Y2Cu2GeSn in P-6m2
functional: SevenNet-l3i5 (machine-learned potential)
average volume per atom: 20.6 Å3/atom

orthorhombic Ti3ZrN2 in Imma, at 2 GPa
functional: r2SCAN+D3(BJ)
average volume per atom: 13.0 Å3/atom

orthorhombic RuMo in Pmma
functional: PBEsol
volumetric mass density: 11.41 g/cm³
mean NN distance: 2.670 Å
cell parameter a: 4.366 Å
unit-cell parameter b: 2.783 Å
lattice parameter c: 4.718 Å
mean distance d_avg of the 12 nearest atoms from the Ru site: 2.729 Å

cubic PbCoNb in F-43m
functional: LDA
effective mass of electrons: 1.26 m0

tetragonal titanium disulphide in P4_2/mnm
functional: PBEsol
electronic density of states near the Fermi level (within about 0.2 eV): 0.135 states/eV per atom

monoclinic Ga4Au4Sc2YLa in C2/m
functional: vdW-DF2
formation energy: -0.68 eV atom⁻¹

orthorhombic RhMo3 in Immm
functional: MACE-MPA-0 (machine-learned potential)
G_VRH: 59.15 GPa
Hill-averaged Young's modulus: 165.4 GPa
Poisson's ratio (Voigt–Reuss–Hill average): 0.398
longitudinal sound velocity vl (polycrystalline): 5.750 km s⁻¹
transverse sound velocity vt of the polycrystalline aggregate: 2.367 km s⁻¹
Debye temperature derived from elastic moduli: 320.8 K

tetragonal Ni2AgTa in I4/mmm
functional: MACE-MPA-0 (machine-learned potential)
lowest zone-center optical phonon frequency (negative if imaginary): 105.4 cm-1

SrCa2Sb2 in P-3m1
functional: PET-OMAD-S (machine-learned potential)
G_VRH: 16.05 GPa
Hill-averaged Young's modulus: 41.00 GPa
C11: 58.09 GPa
C12: 22.71 GPa
C13: 25.28 GPa
C33: 29.82 GPa

tetragonal InLa3Ag2 in P4/mmm
functional: BEEF-vdW
remark: doubtful: the average over energy may be far from the value at the Fermi level itself, and can even change the other way
electronic density of states near the Fermi level (within about 0.2 eV): 1.172 states/eV per atom

VCo3 in Pm-3m
functional: PBEsol
formation energy: -0.22 eV atom⁻¹

Pb3GeO4 in I4mm
functional: PBEsol+D3(BJ)
computed smallest direct gap: 1.871 eV